DFT results

compound	space group	functional	energy of formation [eV/atom]
monoclinic CoBO3	P21/c	r2SCAN meta-GGA	-1.87